cubic BAs, Cu substituting for B, global-minimum configuration found for each charge state by HSE (remark: it may have changed its form; not checked against measurements) => transition level above the valence band top at -1% strain under uniaxial stress along [110] in the most favourable orientation (-1/-2) 0.999 eV